Calculated properties

Cd1 Mo1 O6 Te1 [P-421m], oxygen self-interstitial (O_{i}) | r2SCAN+rVV10 with HSE06 band edges | transition level above valence band (+2/+1) 1.08 eV | transition level below conduction band (+2/+1) 3.24 eV | transition level above valence band (+1/0) 1.30 eV | transition level below conduction band (+1/0) 3.02 eV | transition level above valence band (0/-2) 2.13 eV | transition level below conduction band (0/-2) 2.19 eV
O3 Sc1 Y1 [Ibca], yttrium self-interstitial (Y_{i}) | HSE | transition level above valence band (0/-1) 5.19 eV | transition level below conduction band (0/-1) 0.45 eV | transition level above valence band (-1/-2) 5.27 eV | transition level below conduction band (-1/-2) 0.37 eV | transition level above valence band (-2/-3) 5.48 eV | transition level below conduction band (-2/-3) 0.16 eV
Ca1 P1 [P-62m], (10-10)-oriented surface, Ca-terminated, with 2 P, Ca and Ca2P2 beneath | r²SCAN | outer atoms move out from slab middle (Ca) -0.20 Å
BaSrZn2O2Se2 [P3m1], Se vacancy, site 1a at 0 0 0.7 | HSE | transition level above valence band (+2/0) 1.90 eV | transition level below conduction band (+2/0) 1.23 eV | transition level above valence band (0/-1) 3.09 eV | transition level below conduction band (0/-1) 0.05 eV
AlV3O9 [C2/c], Mg on Al's site | r2SCAN with HSE06 band edges | emission width at 300 K (electron capture at charge 0) 0.61 eV
ordered Mg0.5Hg0.5S [P3m1], lanthanum at the mercury position (La_{Hg}), in the growth environment that most promotes this defect | r2SCAN with HSE06 band edges | formation energy with Fermi level in mid gap 0.87 eV
O4 W1 Zn1 [P21/c], (11-1)-oriented surface, terminated by 2 O, with O beneath, from the bulk band edges | HSE | ionization energy 7.7 eV
ScPdPtGa [F-43m], (111) surface, ending in half a plane of Pd over Sc | r²SCAN | work function 3.5 eV
Pb0.255Mg0.745S [Fm-3m], random alloy | HSE | computed band gap 2.6 eV
hexagonal BN, phosphorus at an interstitial site (P_{i}) | HSE | emission width at 300 K (hole capture at charge -1) 0.63 eV
diamond cubic Si [Fd-3m], tungsten at an interstitial site (W_{i}) | r2SCAN with HSE06 band edges | zero phonon line (electron capture at charge +1) 0.69 eV | relaxation energy (electron capture at charge +1) 0.09 eV | emission peak if radiative (electron capture at charge +1) 0.60 eV | emission width at 300 K (electron capture at charge +1) 0.17 eV
4H-SiC [P63mc], interstitial Co, in the growth that favours it most | r2SCAN with HSE06 band edges | formation energy with Fermi level in mid gap 5.15 eV
AlTi4N3 [P63/mmc], neutral N vacancy, site 2a at 0 0 0, N-rich | r²SCAN | unrelaxed formation energy 3.69 eV | change of net moment 0.0 μB
H1 Na3 O8 S2 [P21/c], (001)-oriented surface, O-terminated, with Na (out of NaO), O (out of NaO) and SO beneath | r²SCAN | tensile surface stress averaged over directions 0.1 N/m
Ba1 O6 V2 [C2/m], (20-1)-oriented surface, O-terminated, with V beneath, from the bulk band edges | r²SCAN | ionization energy 8.6 eV
F6 Ni1 Sr1 [R-3m], lithium at the strontium position (Li_{Sr}), in the growth environment that most promotes this defect | r2SCAN with HSE06 band edges | formation energy with Fermi level at valence band top (charge 0) 4.00 eV | formation energy with Fermi level at valence band top (charge -1) 4.26 eV